formula & symmetry & case & theory & remark & result \\
\hline
KBr3 & R-3m, #166 & - & LAK & doubtful: it includes the strain energy of another functional's geometry & E_f -1.13 eV/atom \\
ZrInTlBr6 & R3, #146 & - & hybrid DFT (HSE06) & doubtful: it includes the strain energy of another functional's geometry & energy of mixing ΔE_mix (reference states: Tl2ZrBr6 and In2ZrBr6, both in space group R-3) -0.218 meV per atom \\
V2Al2O7 (001) surface & C2/c, #15 & film 4.8 angstroms in thickness & DFT (r2SCAN) & - & E_vac − E_CBM 4.59 eV \\
Al4PAs3 (11-20) surface & P3m1, #156 & film 7.9 angstroms in thickness & WC & - & ionization energy 5.61 eV \\